{"formula": "the reaction Rh(cod)(Cp)* + H* → Rh(cod)* + CpH* on Rh(111) precovered with 5.1 H per nm²", "case": "1.57 nm² cell, cod: 1,5-cyclooctadiene", "xc": "rev-vdW-DF2", "remark": "this method missed its lab check on clean surfaces' barriers; the path may rise further; a lower path may have been missed; only an estimate, as no saddle converged", "activation energy Ea (reference: reactants adsorbed separately) [eV]": 0.80}